Simulation summary

With r2SCAN meta-GGA, we obtain for the (31-1) surface of PdAg2Au2 (C2/m) (slab: large) an energy of hydrogen adsorption with the regularized-restored SCAN (r²SCAN) functional of -0.16 eV, an energy of sulfur adsorption with the regularized-restored SCAN (r²SCAN) functional of -0.686 eV and a r2SCAN-calculated ΔΔE_ads(H − S) of 0.53 eV. With r2SCAN+rVV10, we obtain for Bi4O7 (P-1, No. 2) a total magnetic moment per atom of 0.0 Bohr magnetons per atom. Calculations on La2In3Sn3 (Pmmm) with r2SCAN meta-GGA yield a formation enthalpy of -0.6 eV/atom. With r2SCAN meta-GGA, we obtain for Hf6PtC4 (Cmcm, No. 63) a modulus of rigidity of 135 GPa and an E of 333 GPa. With r2SCAN+rVV10, we obtain for the (0001) surface of 1T-VS2 (P-3m1) a specific surface energy of 0.2 J m⁻². With r2SCAN meta-GGA, we obtain for CuMnO2 (C2/m, No. 12) a computed direct band gap of 1.12 eV. With r2SCAN meta-GGA, we obtain for metamunirite (NaVO3) a modulus of rigidity of 23 GPa and an E of 57 GPa. With HSEsol, we obtain for Cd8Si8Sb15S (C2, No. 5) a cell volume per atom of 29 Å^3/atom.